{"formula": "O-vacancy defect in a-In-Ga-Zn-O of metal composition In:Ga:Zn = 1:1:4 (atomic)", "case": "sample #5, 156 atoms", "xc": "HISS", "remark": "a learned potential made the glass; not checked against measurements; corrected for the glass's own relaxation", "depth of the thermodynamic transition level ε(+2/0) below the CBM, using the most stable site for each charge [eV]": 0.11}
{"formula": "zirconium trialuminide (ZrAl3)", "sg": "I4/mmm", "case": "(103) surface, outer planes as cut: Zr/Al/Zr/Al at depths of 0.0/0.5/0.9/1.3 Å, axes: 4.0 × 4.0 × 17.3 Å", "xc": "optB88-vdW//rev-vdW-DF2", "remark": "not checked against measurements", "E_surf (at mid-range chemical potentials) [J/m^2]": 2.30}
{"formula": "amorphous SiO2 with a methylated surface, used as a model of SiOCH, having 2.8 Si-CH3 and 1.4 OH per square nanometer", "case": "bis(cyclopentadienyl)ruthenium adsorbed on a full inhibitor layer of butylphosphonic acid (bound by BuPO3H2 + OH* → PC4H10O3* + H2O; 0.7 per nm²), in-plane cell area 1.45 nm²", "xc": "transition-state theory on HSE06-D3(BJ)//r2SCAN+rVV10", "remark": "not checked against measurements; one patch of a glass that a learned potential made; the slab may have a lower form; with estimated vibrations", "Arrhenius activation energy Ea,des for desorption of the intact molecule, T = 250 °C [eV]": 0.74, "log10(k_des/s⁻¹) for molecular desorption at 150 °C": 7.5, "log10(k_des/s⁻¹) for molecular desorption at 250 °C": 9.2, "log10(k_des/s⁻¹) for molecular desorption at 350 °C": 10.3}
{"formula": "substitutional N at the Nb site 1.2 Å below the Si-terminated NbSi2(10-12) surface", "case": "nitrogen relaxes away from the ideal site", "xc": "RPBE on rescaled rev-vdW-DF2 geometries", "remark": "the same calculation in rev-vdW-DF2 missed its lab check on pure metals", "substitutional impurity formation energy (μ_N set by gaseous NH3 minus 3/2 H2, μ_Nb by bulk solid Nb) [eV]": 3.55, "energy change on moving the impurity to this site from an equivalent site 4.1 Å below the surface [eV]": -1.87}